Relaxed structures from a DFT study of F on S's site at the intrinsic stacking fault on (111) in ZnS (F-43m)

They can include metastable forms and reference structures, such as a clean host or a free molecule. Learned potentials proposed many of the starting structures, and made any amorphous part.

A guest at one site (FS95Zn96, charge +1), relaxed in r2SCAN:
192
Lattice="11.4345 -6.6017 0 0 13.2034 0 0 0 24.9151" pbc="T T T"
S 5.723 -3.299 2.326
S 9.531 -3.295 2.326
S 0 0.005 2.334
S 3.807 0.003 2.331
S 7.621 0.005 2.321
S 1.904 3.307 2.326
S 5.713 3.303 2.326
S 9.529 3.308 2.335
S 0 6.618 2.332
S 3.814 6.607 2.321
S 7.629 6.605 2.331
S 1.906 9.909 2.335
Zn 7.629 -4.398 3.1
Zn 1.903 -1.095 3.11
Zn 5.717 -1.096 3.091
Zn 9.529 -1.091 3.09
Zn 0 2.206 3.101
Zn 3.806 2.204 3.1
Zn 7.62 2.205 3.094
Zn 1.907 5.511 3.09
Zn 5.719 5.505 3.091
Zn 9.532 5.507 3.11
Zn 0 8.818 3.117
Zn 3.815 8.806 3.094
S 7.633 -4.394 5.446
S 5.716 -1.092 5.432
S 9.528 -1.084 5.43
S 0 2.212 5.448
S 3.803 2.207 5.446
S 7.62 2.208 5.435
S 1.907 5.518 5.43
S 5.719 5.51 5.432
S 3.816 8.81 5.435
S 1.904 -1.089 5.459
S 9.532 5.513 5.459
S 0 8.836 5.467
Zn 9.536 -5.491 6.221
Zn 3.817 -2.195 6.2
Zn 7.624 -2.187 6.195
Zn 1.9 1.111 6.221
Zn 5.714 1.107 6.2
Zn 9.527 1.113 6.202
Zn 0 4.422 6.19
Zn 3.811 4.414 6.195
Zn 7.618 4.407 6.2
Zn 1.908 7.715 6.202
Zn 5.722 7.709 6.2
Zn 0.001 11.036 6.256
S 3.815 -2.197 8.545
S 7.618 -2.181 8.537
S 5.711 1.109 8.544
S 9.528 1.115 8.547
S 0 4.429 8.531
S 3.818 4.42 8.537
S 7.62 4.405 8.545
S 1.908 7.717 8.547
S 5.724 7.711 8.544
S 9.526 -5.476 8.589
S 1.91 1.126 8.589
S 0.001 11.073 8.64
Zn 5.725 -3.294 9.319
Zn 9.528 -3.253 9.304
Zn 3.823 -0.004 9.317
Zn 7.618 0.014 9.318
Zn 0.001 0.09 9.342
Zn 1.908 3.348 9.304
Zn 5.711 3.307 9.319
Zn 9.525 3.31 9.304
Zn 0.001 6.622 9.32
Zn 3.818 6.616 9.318
Zn 7.613 6.598 9.317
Zn 1.911 9.911 9.304
F 0 0.426 11.531
S 9.551 -3.274 11.644
S 1.884 3.328 11.644
S 3.736 -0.014 11.658
S 7.585 -0.012 11.661
S 5.715 3.293 11.662
S 9.495 3.286 11.659
S 0 6.629 11.664
S 3.85 6.59 11.661
S 7.7 6.588 11.658
S 1.94 9.888 11.659
S 5.72 9.895 11.662
Zn 9.564 -5.445 12.401
Zn 1.872 1.156 12.401
Zn 3.836 -2.202 12.484
Zn 7.619 -2.211 12.455
Zn 5.674 1.094 12.451
Zn 9.488 1.058 12.457
Zn 0 4.44 12.459
Zn 3.817 4.391 12.455
Zn 7.599 4.399 12.484
Zn 1.947 7.66 12.457
Zn 5.762 7.695 12.451
Zn 0 10.516 12.62
S 1.874 1.075 14.721
S 9.562 7.677 14.722
S 7.627 -2.221 14.783
S 5.705 1.084 14.78
S 9.522 1.083 14.787
S 0 4.397 14.782
S 3.808 4.381 14.783
S 7.62 4.384 14.801
S 1.913 7.684 14.787
S 5.731 7.686 14.78
S 0 10.973 14.827
S 3.815 10.986 14.801
Zn 9.537 -3.32 15.557
Zn 0 0.003 15.58
Zn 3.796 -0.009 15.559
Zn 7.611 -0.02 15.574
Zn 1.898 3.282 15.557
Zn 5.707 3.281 15.581
Zn 9.501 3.267 15.608
Zn 0 6.592 15.581
Zn 3.824 6.582 15.574
Zn 7.639 6.593 15.559
Zn 1.934 9.868 15.608
Zn 5.728 9.883 15.581
S 9.531 -3.32 17.883
S 3.801 -0.006 17.885
S 7.619 -0.014 17.898
S 1.905 3.281 17.883
S 5.718 3.288 17.903
S 9.527 3.284 17.92
S 0 6.588 17.902
S 3.817 6.587 17.898
S 7.634 6.596 17.885
S 1.908 9.886 17.92
S 5.717 9.89 17.903
S 0 13.187 17.893
Zn 5.708 -1.109 18.68
Zn 9.526 -1.118 18.678
Zn 0 2.19 18.682
Zn 3.81 2.191 18.685
Zn 7.616 2.182 18.695
Zn 1.909 5.484 18.678
Zn 5.727 5.492 18.68
Zn 9.526 5.49 18.69
Zn 0 8.782 18.699
Zn 3.819 8.784 18.695
Zn 7.626 8.793 18.685
Zn 1.909 12.092 18.69
S 5.713 -1.106 21.009
S 9.528 -1.109 21.008
S 0 2.194 21.01
S 3.81 2.194 21.012
S 7.621 2.191 21.021
S 1.907 5.492 21.008
S 5.723 5.495 21.009
S 9.53 5.495 21.016
S 0 8.793 21.024
S 3.814 8.793 21.021
S 7.626 8.795 21.012
S 1.905 12.097 21.016
Zn 7.621 -2.206 21.791
Zn 1.905 1.095 21.797
Zn 5.713 1.092 21.797
Zn 9.528 1.09 21.798
Zn 0 4.396 21.794
Zn 3.815 4.396 21.791
Zn 7.624 4.394 21.799
Zn 1.908 7.691 21.798
Zn 5.722 7.694 21.797
Zn 9.53 7.697 21.797
Zn 0 10.996 21.801
Zn 3.811 10.996 21.799
S 9.531 -5.502 24.13
S 7.623 -2.202 24.124
S 1.904 1.1 24.13
S 5.713 1.098 24.129
S 9.528 1.1 24.131
S 0 4.404 24.127
S 3.812 4.4 24.124
S 7.624 4.399 24.132
S 1.907 7.701 24.131
S 5.722 7.699 24.129
S 0 11.002 24.133
S 3.812 11.001 24.132
Zn 5.72 -3.303 24.903
Zn 9.53 -3.3 24.903
Zn 0 0 24.91
Zn 3.808 -0.002 24.908
Zn 7.621 -0.001 24.9
Zn 1.906 3.302 24.903
Zn 5.715 3.299 24.903
Zn 9.53 3.3 24.91
Zn 0 6.605 24.908
Zn 3.814 6.601 24.9
Zn 7.627 6.6 24.908
Zn 1.906 9.902 24.91

A guest at one site (FS95Zn96, charge +1), relaxed in r2SCAN:
192
Lattice="11.4345 -6.6017 0 0 13.2034 0 0 0 24.9151" pbc="T T T"
Zn 9.543 -3.309 0.002
S 5.732 -3.307 2.323
S 9.56 -3.318 2.349
S 0.012 -0.004 2.339
S 3.822 -0.006 2.333
S 7.636 -0.009 2.323
S 1.915 3.293 2.339
S 5.72 3.291 2.331
S 9.538 3.296 2.319
S 0.008 6.599 2.321
S 3.821 6.597 2.319
S 7.63 6.597 2.321
S 1.916 9.905 2.331
Zn 7.637 -4.407 3.089
Zn 1.918 -1.099 3.106
Zn 5.731 -1.108 3.089
Zn 9.541 -1.109 3.089
Zn 0.031 2.183 3.139
Zn 3.817 2.19 3.106
Zn 7.634 2.194 3.082
Zn 1.914 5.501 3.082
Zn 5.726 5.496 3.084
Zn 9.534 5.495 3.082
Zn 0.009 8.799 3.084
Zn 3.823 8.797 3.082
S 7.642 -4.408 5.434
S 5.731 -1.108 5.432
S 9.545 -1.113 5.434
S 7.642 2.196 5.425
S 1.913 5.504 5.428
S 5.728 5.497 5.43
S 9.531 5.495 5.428
S 0.009 8.795 5.43
S 3.825 8.788 5.425
S 1.92 -1.109 5.463
S 0.063 2.165 5.513
S 3.827 2.193 5.463
Zn 7.635 -2.207 6.201
Zn 5.749 1.095 6.19
Zn 9.54 1.09 6.195
Zn 0.018 4.396 6.181
Zn 3.817 4.408 6.172
Zn 7.627 4.391 6.2
Zn 11.432 4.394 6.172
Zn 1.916 7.704 6.2
Zn 5.732 7.697 6.195
Zn 9.543 7.689 6.181
Zn 3.833 10.979 6.19
Zn 1.978 1.059 6.267
F 2.211 0.925 8.308
S 9.522 -5.48 8.536
S 7.621 -2.199 8.541
S 11.413 -2.204 8.536
S 5.699 1.116 8.527
S 9.509 1.092 8.536
S 3.842 4.411 8.525
S 7.626 4.411 8.542
S 1.899 7.695 8.542
S 5.715 7.724 8.536
S 0.007 10.972 8.525
S 3.789 11.011 8.527
Zn 3.79 0.013 9.238
Zn 5.707 -3.277 9.331
Zn 7.597 -0.003 9.331
Zn 11.413 0.024 9.335
Zn 5.739 3.299 9.345
Zn 9.508 3.275 9.33
Zn 3.824 6.633 9.33
Zn 7.592 6.609 9.335
Zn 1.919 9.885 9.345
Zn 9.505 -3.287 9.37
Zn 1.918 3.686 9.456
Zn 11.106 6.399 9.456
S 3.774 0.022 11.579
S 5.702 -3.288 11.661
S 9.517 -3.294 11.685
S 7.605 0.007 11.661
S 11.423 0.006 11.666
S 1.896 3.309 11.686
S 5.71 3.309 11.668
S 9.52 3.306 11.662
S 3.802 6.607 11.662
S 7.612 6.609 11.666
S 11.423 6.606 11.686
S 1.895 9.905 11.668
Zn 3.797 -2.177 12.435
Zn 5.69 1.101 12.435
Zn 7.601 -2.188 12.465
Zn 11.406 -2.18 12.484
Zn 1.918 1.093 12.457
Zn 9.51 1.105 12.461
Zn 3.826 4.42 12.478
Zn 7.617 4.408 12.466
Zn 11.426 4.38 12.478
Zn 1.897 7.704 12.466
Zn 5.705 7.716 12.461
Zn 9.496 7.717 12.485
S 9.519 -5.497 14.801
S 3.802 -2.186 14.768
S 7.613 -2.195 14.791
S 11.426 -2.194 14.801
S 1.895 1.107 14.775
S 5.7 1.101 14.768
S 9.518 1.105 14.788
S 3.804 4.407 14.796
S 7.615 4.406 14.791
S 11.426 4.405 14.796
S 1.898 7.707 14.791
S 5.708 7.709 14.788
Zn 11.427 -6.598 15.581
Zn 5.704 -3.291 15.571
Zn 9.516 -3.293 15.585
Zn 3.803 0.005 15.576
Zn 7.608 0.007 15.571
Zn 11.425 0.012 15.583
Zn 1.898 3.306 15.581
Zn 5.711 3.297 15.573
Zn 9.518 3.303 15.582
Zn 3.804 6.611 15.582
Zn 7.608 6.605 15.583
Zn 1.906 9.91 15.573
S 11.432 -6.598 17.905
S 5.711 -3.297 17.899
S 9.523 -3.298 17.909
S 3.807 0.003 17.9
S 7.616 0.004 17.899
S 11.43 0.004 17.907
S 1.902 3.301 17.905
S 5.713 3.3 17.9
S 9.525 3.304 17.906
S 3.807 6.604 17.906
S 7.617 6.604 17.907
S 1.905 9.907 17.9
Zn 7.616 -4.397 18.686
Zn 11.43 -4.398 18.689
Zn 1.904 -1.098 18.686
Zn 5.714 -1.098 18.685
Zn 9.522 -1.095 18.686
Zn 3.809 2.202 18.686
Zn 7.619 2.202 18.686
Zn 11.433 2.206 18.685
Zn 1.901 5.504 18.687
Zn 5.712 5.5 18.685
Zn 9.525 5.505 18.687
Zn 3.808 8.805 18.686
S 7.624 -4.402 21.017
S 1.908 -1.1 21.017
S 5.72 -1.102 21.017
S 9.53 -1.1 21.017
S 0.001 2.2 21.02
S 3.812 2.199 21.017
S 7.623 2.2 21.016
S 1.906 5.501 21.019
S 5.716 5.499 21.017
S 9.529 5.502 21.019
S 0.002 8.805 21.017
S 3.812 8.803 21.016
Zn 9.53 -5.501 21.796
Zn 3.814 -2.2 21.794
Zn 7.627 -2.202 21.797
Zn 1.907 1.1 21.796
Zn 5.719 1.099 21.794
Zn 9.53 1.101 21.79
Zn 0 4.401 21.796
Zn 3.811 4.399 21.795
Zn 7.623 4.4 21.792
Zn 1.907 7.703 21.792
Zn 5.718 7.701 21.79
Zn 0.002 11.005 21.795
S 9.536 -5.505 24.134
S 3.819 -2.202 24.131
S 7.637 -2.208 24.135
S 1.912 1.097 24.134
S 5.723 1.095 24.131
S 9.534 1.098 24.125
S 0.007 4.397 24.134
S 3.814 4.396 24.132
S 7.625 4.396 24.129
S 1.911 7.704 24.129
S 5.722 7.699 24.125
S 0.006 11.004 24.132
Zn 5.726 -3.305 24.897
Zn 0.007 0 24.909
Zn 3.818 -0.003 24.904
Zn 7.631 -0.005 24.897
Zn 1.91 3.295 24.909
Zn 5.72 3.295 24.903
Zn 9.534 3.299 24.894
Zn 0.006 6.601 24.895
Zn 3.816 6.599 24.894
Zn 7.627 6.598 24.895
Zn 1.912 9.904 24.903

A guest at one site (FS95Zn96, charge +1), relaxed in r2SCAN:
192
Lattice="11.4345 -6.6017 0 0 13.2034 0 0 0 24.9151" pbc="T T T"
Zn 3.812 -0.003 -0.002
Zn 7.622 -0.009 0.005
Zn 5.717 3.293 0.004
Zn 9.531 3.284 0.002
Zn 3.814 6.592 0.005
Zn 7.624 6.599 -0.002
Zn 1.904 9.885 0.002
Zn 5.719 9.894 0.004
S 9.53 -3.305 2.32
S 3.81 -0.003 2.324
S 7.623 -0.004 2.33
S 1.905 3.297 2.32
S 5.719 3.297 2.329
S 9.53 3.295 2.327
S 0.001 6.591 2.316
S 3.813 6.597 2.33
S 7.626 6.599 2.324
S 1.905 9.896 2.327
S 5.717 9.899 2.329
S 0.001 13.199 2.321
Zn 5.715 -1.103 3.109
Zn 9.53 -1.105 3.107
Zn 0.001 2.197 3.105
Zn 3.811 2.198 3.106
Zn 7.624 2.196 3.111
Zn 1.906 5.497 3.107
Zn 5.72 5.499 3.109
Zn 9.53 5.497 3.106
Zn 0.001 8.791 3.105
Zn 3.812 8.798 3.111
Zn 7.625 8.8 3.106
Zn 1.905 12.098 3.106
S 7.625 -4.4 5.438
S 1.906 -1.1 5.438
S 5.716 -1.1 5.44
S 9.53 -1.098 5.438
S 0.001 2.201 5.436
S 3.81 2.202 5.438
S 7.623 2.202 5.441
S 1.906 5.503 5.438
S 5.72 5.502 5.44
S 9.53 5.502 5.438
S 0.001 8.802 5.437
S 3.813 8.803 5.441
Zn 9.531 -5.501 6.214
Zn 3.81 -2.199 6.218
Zn 7.624 -2.199 6.213
Zn 1.905 1.101 6.214
Zn 5.716 1.101 6.214
Zn 9.53 1.103 6.216
Zn 0.001 4.402 6.215
Zn 3.812 4.403 6.213
Zn 7.626 4.402 6.218
Zn 1.906 7.704 6.216
Zn 5.72 7.703 6.214
Zn 0.001 11.003 6.214
S 7.625 -2.194 8.549
S 5.716 1.105 8.55
S 3.811 4.407 8.549
S 5.72 7.707 8.55
S 9.531 -5.496 8.551
S 3.808 -2.195 8.556
S 1.905 1.106 8.552
S 9.53 1.111 8.553
S 0.001 4.406 8.551
S 7.628 4.407 8.556
S 1.906 7.713 8.553
S 0.001 11.011 8.552
Zn 5.718 -3.294 9.321
Zn 9.529 -3.296 9.327
Zn 0.001 0.006 9.329
Zn 3.81 0.007 9.329
Zn 7.624 0.008 9.322
Zn 1.906 3.306 9.327
Zn 5.718 3.307 9.321
Zn 9.535 3.31 9.338
Zn 0.001 6.608 9.323
Zn 3.812 6.609 9.322
Zn 7.626 6.609 9.329
Zn 1.901 9.912 9.338
S 5.717 -3.291 11.665
S 9.529 -3.294 11.674
S 0.001 0.015 11.679
S 3.808 0.013 11.676
S 7.626 0.013 11.666
S 1.907 3.308 11.674
S 5.719 3.311 11.665
S 9.543 3.32 11.688
S 0.001 6.611 11.668
S 3.81 6.615 11.666
S 7.628 6.615 11.676
S 1.893 9.922 11.688
Zn 3.813 -2.192 12.435
Zn 7.622 -2.188 12.434
Zn 5.719 1.111 12.437
Zn 9.532 1.112 12.439
Zn 0.001 4.412 12.439
Zn 3.814 4.414 12.434
Zn 7.623 4.41 12.435
Zn 1.904 7.713 12.439
Zn 5.716 7.713 12.437
Zn 9.534 -5.491 12.455
Zn 1.902 1.111 12.455
Zn 0.001 11.037 12.488
S 9.528 -5.486 14.815
S 3.817 -2.195 14.785
S 7.618 -2.183 14.78
S 1.908 1.116 14.815
S 5.72 1.112 14.785
S 9.534 1.118 14.788
S 0.001 4.413 14.786
S 3.818 4.419 14.78
S 7.618 4.407 14.785
S 1.901 7.72 14.788
S 5.716 7.714 14.785
S 0.001 11.074 14.864
Zn 9.519 -3.273 15.545
Zn 3.82 0.002 15.529
Zn 1.917 3.329 15.545
Zn 9.525 3.318 15.535
Zn 7.615 6.603 15.529
Zn 1.91 9.92 15.535
Zn 5.724 -3.292 15.557
Zn 7.627 0.015 15.55
Zn 0 0.081 15.617
Zn 5.711 3.309 15.557
Zn 0.001 6.611 15.556
Zn 3.809 6.616 15.55
F 0 0.347 17.656
S 9.527 -3.327 17.881
S 3.833 0.022 17.883
S 7.639 -0.013 17.891
S 1.909 3.274 17.881
S 5.728 3.299 17.899
S 9.544 3.284 17.889
S 0.001 6.593 17.896
S 3.796 6.588 17.891
S 7.603 6.624 17.883
S 1.892 9.885 17.889
S 5.708 9.901 17.899
Zn 0 2.169 18.591
Zn 7.616 -4.378 18.697
Zn 5.748 -1.105 18.683
Zn 9.541 -1.124 18.68
Zn 3.82 2.224 18.697
Zn 7.614 2.17 18.685
Zn 1.894 5.478 18.68
Zn 5.688 5.497 18.683
Zn 0.001 8.77 18.713
Zn 3.822 8.772 18.685
Zn 2.238 -1.281 18.805
Zn 9.197 5.321 18.805
S 0.001 2.141 20.928
S 5.712 -1.107 21.011
S 9.529 -1.126 21.006
S 3.821 2.195 21.016
S 7.631 2.19 21.013
S 1.907 5.476 21.006
S 5.723 5.495 21.011
S 9.543 5.498 21.03
S 0.001 8.772 21.025
S 3.805 8.791 21.013
S 7.615 8.797 21.016
S 1.893 12.099 21.03
Zn 9.524 -5.482 21.798
Zn 7.619 -2.206 21.806
Zn 1.911 1.12 21.797
Zn 5.723 1.091 21.807
Zn 9.524 1.068 21.807
Zn 0.001 4.355 21.762
Zn 3.817 4.396 21.806
Zn 7.609 4.381 21.822
Zn 1.912 7.67 21.807
Zn 5.712 7.693 21.807
Zn 0.001 10.952 21.812
Zn 3.827 10.982 21.822
S 7.621 -2.208 24.129
S 1.904 1.093 24.116
S 5.719 1.093 24.129
S 9.529 1.085 24.129
S 0.001 4.375 24.095
S 3.815 4.394 24.129
S 7.627 4.393 24.135
S 1.907 7.686 24.129
S 5.716 7.695 24.129
S 9.532 7.695 24.116
S 0.001 10.993 24.127
S 3.809 10.995 24.135
Zn 9.53 -3.307 24.909
Zn 1.906 3.294 24.909
Zn 0.001 6.575 24.901
Zn 0.001 13.198 24.911

A guest at one site (FS95Zn96, charge +1), relaxed in r2SCAN:
192
Lattice="11.4345 -6.6017 0 0 13.2034 0 0 0 24.9151" pbc="T T T"
Zn 9.529 -3.275 0.01
Zn 3.793 0.089 0.007
Zn 1.973 3.241 0.007
Zn 5.741 3.315 0
Zn 1.928 9.89 0.01
Zn 11.096 6.407 0.14
S 9.517 -3.298 2.328
S 3.786 0.018 2.317
S 7.613 0.003 2.321
S 11.432 -0.016 2.318
S 1.909 3.271 2.317
S 5.719 3.302 2.326
S 9.531 3.298 2.321
S 3.809 6.592 2.321
S 7.621 6.606 2.321
S 1.902 9.891 2.328
S 5.702 9.909 2.318
S 0.006 0.004 2.356
Zn 11.42 -4.374 3.122
Zn 5.705 -1.094 3.1
Zn 9.518 -1.094 3.113
Zn 3.821 2.207 3.134
Zn 7.621 2.2 3.114
Zn 11.43 2.184 3.11
Zn 1.905 5.488 3.1
Zn 5.715 5.5 3.114
Zn 9.505 5.488 3.135
Zn 3.811 8.791 3.113
Zn 7.605 8.808 3.11
Zn 1.922 12.077 3.122
S 11.431 -4.403 5.44
S 5.708 -1.098 5.427
S 9.524 -1.101 5.437
S 3.812 2.201 5.449
S 7.622 2.2 5.439
S 11.432 2.195 5.434
S 1.903 5.493 5.427
S 5.716 5.502 5.439
S 9.525 5.5 5.447
S 3.808 8.799 5.437
S 7.616 8.804 5.434
S 1.902 12.101 5.44
Zn 9.52 -5.498 6.222
Zn 7.614 -2.198 6.216
Zn 11.43 -2.199 6.221
Zn 1.904 1.1 6.224
Zn 5.719 1.098 6.225
Zn 9.526 1.098 6.223
Zn 3.81 4.404 6.225
Zn 7.615 4.397 6.227
Zn 11.433 4.393 6.222
Zn 1.903 7.694 6.216
Zn 5.714 7.701 6.223
Zn 3.81 10.999 6.221
S 9.526 -5.501 8.549
S 7.62 -2.2 8.545
S 11.433 -2.201 8.548
S 11.433 4.4 8.549
S 1.904 7.7 8.545
S 3.81 11.002 8.548
S 1.904 1.1 8.55
S 5.716 1.099 8.551
S 9.528 1.099 8.55
S 3.81 4.402 8.551
S 7.621 4.4 8.553
S 5.715 7.702 8.55
Zn 5.716 -3.3 9.332
Zn 9.526 -3.299 9.331
Zn 3.81 -0.001 9.333
Zn 7.622 -0.001 9.333
Zn 1.904 3.301 9.333
Zn 5.715 3.3 9.335
Zn 9.528 3.3 9.333
Zn -0.001 6.601 9.332
Zn 3.81 6.602 9.333
Zn 7.621 6.602 9.333
Zn 11.432 6.601 9.332
Zn 1.905 9.9 9.331
S 5.717 -3.3 11.669
S 9.529 -3.3 11.668
S 0 0.001 11.669
S 3.811 0.001 11.67
S 7.623 0 11.67
S 1.906 3.301 11.67
S 5.717 3.301 11.671
S 9.53 3.301 11.67
S 0.001 6.602 11.669
S 3.811 6.602 11.67
S 7.623 6.603 11.67
S 1.906 9.903 11.668
Zn 9.529 -5.5 12.448
Zn 3.811 -2.2 12.448
Zn 7.623 -2.2 12.448
Zn 1.906 1.101 12.449
Zn 5.717 1.1 12.45
Zn 9.529 1.1 12.447
Zn 0 4.402 12.448
Zn 3.811 4.402 12.45
Zn 7.623 4.402 12.446
Zn 1.906 7.703 12.448
Zn 5.717 7.703 12.447
Zn 0.001 11.003 12.448
S 9.531 -5.5 14.79
S 3.813 -2.198 14.791
S 7.624 -2.199 14.79
S 1.908 1.102 14.792
S 5.719 1.101 14.792
S 9.531 1.101 14.788
S 0.002 4.402 14.791
S 3.813 4.403 14.792
S 7.626 4.404 14.788
S 1.907 7.703 14.79
S 5.718 7.704 14.788
S 0.002 11.005 14.79
Zn 5.719 -3.3 15.558
Zn 9.53 -3.299 15.556
Zn 0.002 0.002 15.557
Zn 3.814 0.001 15.559
Zn 7.627 0.001 15.56
Zn 1.908 3.303 15.559
Zn 5.721 3.304 15.554
Zn 9.531 3.301 15.555
Zn 0.001 6.604 15.558
Zn 3.814 6.605 15.56
Zn 7.623 6.604 15.555
Zn 1.908 9.903 15.556
S 5.72 -3.298 17.9
S 9.527 -3.296 17.901
S 0.004 0.003 17.905
S 3.815 0.003 17.907
S 7.629 0.001 17.902
S 1.91 3.303 17.907
S 5.731 3.309 17.898
S 9.533 3.301 17.896
S 0.003 6.604 17.9
S 3.815 6.607 17.902
S 7.625 6.606 17.896
S 1.909 9.899 17.901
Zn 11.426 -4.392 18.647
Zn 3.832 2.213 18.644
Zn 1.91 12.092 18.647
Zn 7.622 -4.4 18.668
Zn 5.726 -1.1 18.665
Zn 9.535 -1.096 18.673
Zn 7.631 2.2 18.669
Zn 1.91 5.51 18.665
Zn 5.721 5.51 18.669
Zn 9.526 5.5 18.652
Zn 0 8.802 18.668
Zn 3.818 8.806 18.673
S 7.627 -4.399 21.012
S 11.421 -4.39 21.023
S 5.729 -1.102 21.009
S 9.541 -1.103 21.017
S 3.848 2.222 21.015
S 7.632 2.201 21.012
S 1.91 5.513 21.009
S 5.722 5.51 21.012
S 9.518 5.496 20.998
S 0.003 8.805 21.012
S 3.814 8.815 21.017
S 1.908 12.087 21.023
Zn 1.924 1.111 21.403
Zn 3.842 -2.199 21.8
Zn 7.635 -2.2 21.79
Zn 5.749 1.084 21.79
Zn 9.535 1.098 21.789
Zn 0.016 4.428 21.8
Zn 3.813 4.437 21.79
Zn 7.614 4.397 21.79
Zn 11.405 4.398 21.766
Zn 1.912 7.713 21.79
Zn 5.717 7.709 21.789
Zn 9.511 7.678 21.766
S 9.518 -5.481 24.111
S 7.619 -2.2 24.125
S 3.77 -2.116 24.131
S 5.706 1.121 24.119
S 9.539 1.068 24.126
S 0.052 4.324 24.131
S 3.824 4.382 24.119
S 7.641 4.412 24.126
S 1.904 7.699 24.125
S 5.694 7.728 24.126
S 0.011 10.984 24.111
F 2.226 1.285 24.357
Zn 5.687 -3.261 24.908
Zn 7.611 -0.001 24.911
Zn 9.52 3.259 24.91
Zn 0.019 6.556 24.908
Zn 3.804 6.592 24.911
Zn 7.581 6.616 24.91
